a NbMn(10-10) slab (space group R-3m) (film thickness 4.3 Å) was studied in GGA-PBE (remark: doubtful), where its electron work function equals 3.94 eV.
A (101) film of CaCo2As2 (about 11 Å thick (on the ordered crystal's own axes)) was studied in GGA-PBEsol, where its electron work function equals 4.60 eV.
The (100) surface of SrPd2Ge2 (space group I4/mmm) (8.7 Å film) was studied in GGA-PBEsol, where its electron work function equals 3.90 eV.
Within GGA-PBE, a ZrTiN₂(110) slab (space group P4/mmm) (film thickness 8.8 Å) is found to have an electron work function of 2.27 eV.
A free-standing 2D crystal of NbWSe₄ (space group C2/m) (2L) was studied in PBE+D3(BJ), where its electron work function equals 5.39 eV.
Within GGA-PBEsol, a mercury-on-antimony substitution (HgSb) in a sheet of BiSbTe₃ (1 out of 4) is found to have an electron work function of 5.08 eV.
Within r²SCAN, a CrMoCN(11-20) slab (space group P-6m2) (film thickness 4.2 Å) (remark: doubtful) is found to have an electron work function of 4.14 eV.
a B1 tantalum carbide(110) slab (film thickness 4.8 Å) was studied in GGA-PBEsol, where its electron work function equals 4.32 eV. In the lab, TaC (Fm-3m) shows a work function of 3.93 eV (298 K).
Within vdW-DF-cx, a Pd₃Ni(001) slab (space group C2/c) (film thickness 8.8 Å) is found to have an electron work function of 5.24 eV.
a HfTaC₂(10-10) slab (space group R-3m) (film thickness 4.6 Å) was studied in GGA-PBEsol, where its electron work function equals 4.35 eV.
Within revPBE, the (001) surface of RuPtGeSi (space group P21) (9.9 Å film) is found to have an electron work function of 4.10 eV.
Within GGA-PBEsol, a 2H-calcium digermanide(11-20) slab (film thickness 6.0 Å) is found to have an electron work function of 3.58 eV.